La₂SnI₂ (No. 164) by r2SCAN+D3(BJ) → calculated energy band gap 0.39 eV
Ba2GeO2S2 (P21/m), (010) surface, 9.2 Å film by HSE06 → calculated energy band gap 4.29 eV